compound  case  functional  remark  pull-back force on SiHCl₂ at 18.39 fs [eV/Å]  pull-back force on SiHCl₂ at 35.99 fs [eV/Å]  pull-back force on SiHCl₂ at 55.79 fs [eV/Å]  pull-back force on SiHCl₂ at 82.19 fs [eV/Å]  pull-back force on SiHCl₂ at 117.39 fs [eV/Å]  pull-back force on SiHCl₂ at 299.99 fs [eV/Å]
HCl-modified H-Si(110) (originally one H on each top Si, 4.8 HCl/nm² added)  recoil ejection of SiHCl2 from the surface, single 4.862 eV recoil event, entire SiHCl₂ fragment knocked perpendicularly away from the surface, initially held by 1 Si–Si bond with its Si atom 1.91 Å lower than the highest atom, lateral cell area 1.25 nm², 0 K  r2SCAN molecular dynamics  may be off, as the trajectory didn't conserve energy well  1.65  1.94  1.93  1.88  1.77  0.04